Calculated properties

compound  system  method  magnetic moment within the departing fragment's atomic spheres (at 101.33 fs) [μB]
fluorinated rutile GeO2(110), with 5.6 terminal F and 5.6 bridging F per nm²  recoil ejection of GeF from the surface, 18.0 eV recoil along the outward surface normal applied to GeF as a unit, bridging ligands included, 4 Ge-O, 1 Ge-F and 1 F-Ge surface bonds, Ge 1.96 Å beneath the topmost atom, 1.07 nm² supercell, T = 0 K, single MD trajectory, fragment taken as the kicked atoms with any ligands carried along, less any that detached  r²SCAN molecular dynamics  0.16